formula, symmetry, case, lab value, functional, remark, result
orthorhombic Ba₄Mg₂In₂Si₃Ge, "Fmm2, #42", +1% axial strain in the [001] direction, -, GGA-PBE, -, density of electronic states g(E) within roughly 0.4 eV on either side of the Fermi level 0.476 states/eV per atom
tetragonal Ru-Fe-Pd compound RuFe₂Pd, "P4/mmm, #123", -, -, GGA-PBEsol, doubtful, density of electronic states g(E) within roughly 0.4 eV on either side of the Fermi level 1.226 states/eV per atom; max. atomic spin moment ms 3.010 μ_B
WTiV2O8, P2/m, at 8 GPa, -, TPSS, -, density of electronic states g(E) within roughly 0.4 eV on either side of the Fermi level 0.406 states/eV per atom; DOS spin polarization near EF 77.86 %; max. atomic spin moment ms 1.356 μ_B
rhombohedral aluminum hafnium zirconium carbide Al₄HfZrC₅, "R3m, #160", (0001) plane strained biaxially by -3%, -, r²SCAN, -, density of electronic states g(E) within roughly 0.4 eV on either side of the Fermi level 0.148 states/eV per atom; ΔE vs. the undeformed cell 35.76 meV atom⁻¹; mean in-plane stress (negative in compression) -16.83 GPa
orthorhombic Ir-Pt-Cu-Al compound IrPtCu₉Al, "Imm2, #44", (001) plane strained biaxially by -1.5%, -, PW91, -, density of electronic states g(E) within roughly 0.4 eV on either side of the Fermi level 0.376 states/eV per atom
monoclinic SnSi₂S, "Cm, #8", under 1.5 GPa, -, DFT-LDA, -, density of electronic states g(E) within roughly 0.4 eV on either side of the Fermi level 0.302 states/eV per atom
monoclinic vanadium tantalum niobium oxide VTaNbO₆, "C2/m, #12", -, -, GGA-PBE, -, density of electronic states g(E) within roughly 0.4 eV on either side of the Fermi level 0.349 states/eV per atom; DOS spin polarization near EF 51.54 %; max. atomic spin moment ms 2.180 μ_B
orthorhombic ordered Cu₂Sb₀.₂₅As₀.₇₅, "Amm2, #38", -, -, GGA-PBEsol, -, density of electronic states g(E) within roughly 0.4 eV on either side of the Fermi level 0.312 states/eV per atom
hexagonal zirconium molybdenum silicide Zr₃Mo₂Si₃, "P6₃/mcm, #193", with the lattice vectors of Zr₃Ti₂Si₃, -, revTPSS, -, density of electronic states g(E) within roughly 0.4 eV on either side of the Fermi level 0.570 states/eV per atom
rhombohedral hafnium zirconium niobium oxide HfZr₂NbO₈, "R3̄m, #166", under 2.5 GPa, -, r2SCAN+rVV10, doubtful, density of electronic states g(E) within roughly 0.4 eV on either side of the Fermi level 0.321 states/eV per atom
NiCu7In4, P-3m1, at 8 GPa, -, GGA-PBEsol, -, density of electronic states g(E) within roughly 0.4 eV on either side of the Fermi level 0.251 states/eV per atom
NiCu8Pt3, I-4m2, -, -, r²SCAN, doubtful, density of electronic states g(E) within roughly 0.4 eV on either side of the Fermi level 0.532 states/eV per atom
trigonal NbSiC₂, "P3m1, #156", "uniaxially strained by +1.5% along [11̄00], zero transverse strain", -, AM05, -, density of electronic states g(E) within roughly 0.4 eV on either side of the Fermi level 0.409 states/eV per atom
orthorhombic Ti-W-Sn compound TiWSn₄, "Fdd2, #43", (001) plane strained biaxially by +1.5%, -, GGA-PBEsol, -, density of electronic states g(E) within roughly 0.4 eV on either side of the Fermi level 0.586 states/eV per atom; ΔE vs. the undeformed cell 5.812 meV atom⁻¹; mean in-plane stress (negative in compression) 3.030 GPa
hexagonal hafnium cobalt germanide HfCo₆Ge₆, "P6/mmm, #191", -, -, PW91, -, density of electronic states g(E) within roughly 0.4 eV on either side of the Fermi level 0.683 states/eV per atom
orthorhombic ordered Co₂Si₀.₂₅Ge₀.₇₅, "Imm2, #44", under 16 GPa, -, r²SCAN, -, density of electronic states g(E) within roughly 0.4 eV on either side of the Fermi level 0.872 states/eV per atom
trigonal Ru-Ir-Co compound RuIrCo, "P3m1, #156", -, -, GGA-PBE, -, density of electronic states g(E) within roughly 0.4 eV on either side of the Fermi level 1.190 states/eV per atom; max. atomic spin moment ms 1.367 μ_B
monoclinic aluminum carbide Al₆C₅, "C2/m, #12", with the lattice vectors of Hf₆C₅, -, LAK, -, density of electronic states g(E) within roughly 0.4 eV on either side of the Fermi level 0.348 states/eV per atom
monoclinic zirconium titanium platinum silicide Zr₃TiPt₄Si₄, "Pm, #6", "+2% (001) biaxial strain, out-of-plane dimension fixed", -, GGA-PBEsol, "doubtful: the average over energy may be far from the value at the Fermi level itself, and can even change the other way", density of electronic states g(E) within roughly 0.4 eV on either side of the Fermi level 0.368 states/eV per atom
cubic iron oxide Fe₃O₄, "Fd3̄m, #227", -, "ordered moment = 4 μB (powder, for Fe, 298 K, A (tetrahedral) site, room temperature uncertain)", TPSS, not the ground state, density of electronic states g(E) within roughly 0.4 eV on either side of the Fermi level 0.744 states/eV per atom; DOS spin polarization near EF -96.59 %; max. atomic spin moment ms 3.492 μ_B
NbW4MoC6, P-6m2, -1% biaxial strain in the (0001) plane, -, GGA-PBEsol, -, density of electronic states g(E) within roughly 0.4 eV on either side of the Fermi level 0.259 states/eV per atom; ΔE vs. the undeformed cell 5.779 meV atom⁻¹; mean in-plane stress (negative in compression) -8.779 GPa
orthorhombic nickel silicide NiSi, "Cmmm, #65", -, -, GGA-PBE, -, density of electronic states g(E) within roughly 0.4 eV on either side of the Fermi level 0.333 states/eV per atom
GaVTe4, P2/m, -0.5% uniaxial strain along [001], -, PW91, -, density of electronic states g(E) within roughly 0.4 eV on either side of the Fermi level 0.566 states/eV per atom; max. atomic spin moment ms 1.597 μ_B
trigonal Pd-Au-Ag-In compound Pd₄Au₃Ag₂In₃, "P3̄m1, #164", under 6 GPa, -, vdW-DF-cx, -, density of electronic states g(E) within roughly 0.4 eV on either side of the Fermi level 0.323 states/eV per atom